* (001) tetragonal CaPt4Ge2 surface (P4_2/mnm), film 3.9 angstroms in thickness: r2SCAN+SOC computed band gap 0.0 eV
* trigonal AlAsSiS (P3m1), freestanding sheet, 3 monolayers: evGW0@r2SCAN computed band gap 1.5 eV
* Y2Al3Si2 (C2/m): r2SCAN+D3(BJ) computed band gap 0.0 eV
* monoclinic NaAlP2Se6 (C2): HSE12 computed band gap 3.2 eV
* orthorhombic Ni2Rh2Pd (Immm): HSEsol computed band gap 0.0 eV
* K2Li2SnTe4, (110) slab, around 9 Å in thickness, indices relative to the ordered structure's axes, outermost Te exchanged for S: DFT-PBEsol computed band gap 1.6 eV
* (010) orthorhombic Au3In2Sb surface (Cmcm), film 7.4 angstroms in thickness: HSEsol computed band gap 0.0 eV
* trigonal Ba3Zr2PbO9 (P-3m1): DD-r2SCANH computed band gap 5.2 eV
* (100) orthorhombic potassium hydrosulfide surface (Cmcm), film 9.3 angstroms in thickness: DFT-HSE06 computed band gap 4.2 eV
* Ti2AgAu3Ga2 (P4mm): PBEsol+DMFT computed band gap 0.0 eV
* (100) tetragonal SrRu2GeAs surface (I4mm), film 6.3 angstroms in thickness: DFT-HSE06 computed band gap 0.0 eV
* W3GeSi5 (I4mm): DFT-PBEsol computed band gap 0.0 eV
* Dy2AuAl6Si4 (R-3m): v2-sregTM (remark: not the ground state) computed band gap 0.0 eV
* triclinic Ge3Se2O4 (P1): DFT-HSE06 computed band gap 2.6 eV
* AlInGa2PSb3 (Pm): DFT (LDA) computed band gap 0.0 eV
* Hf2MnRh, (110) slab, ≈9-Å-thick layer: DFT-HSE06 computed band gap 0.0 eV
* Rb2ReCl6 (Fm-3m): HSEsol (remark: not the ground state) computed band gap 2.8 eV
* orthorhombic HfZrTi2As2 (Cmcm): HSEsol computed band gap 0.0 eV
* Cd2HgO3 (R-3m), (10-10) surface, 5.9 Å film: DFT-HSE06 computed band gap 1.0 eV
* hexagonal LaRu (P6_3/mmc): DFT-HSE06 computed band gap 0.0 eV
* trigonal Mn2Ga2Se5 (P-3m1): rVV10 (remark: not the ground state) computed band gap 0.0 eV
* orthorhombic potassium cuprate(III) (Cmcm), (100) surface plane, film 8.9 angstroms in thickness: HSEsol computed band gap 2.4 eV
* (11-20) rhombohedral Mg2CdZn2Se5 surface (R3m), film 8.2 angstroms in thickness: DFT-PBEsol computed band gap 2.0 eV
* NiAsO4 (I41md), (110) surface, 13.2 Å film: DFT-HSE06 computed band gap 1.3 eV